Computed values

We ran r2SCAN+rVV10 on a surface Si atom (bonded to 3 N, and to Cl of the adsorbate; 0.3 Å above the adsorbate-free surface's top heavy atom) beside intact adsorbed SiH2Cl2 on pristine β-Si3N4(10-10) (at a coverage of 0.76/nm²) (remark: at best metastable, as a reacted form is lower) and found that its smallest bonded Si–N distance is 1.65 angstrom, its maximum Si–N bond length is 1.69 angstrom and its Si–Cl bond length to the adsorbate is 2.26 angstrom.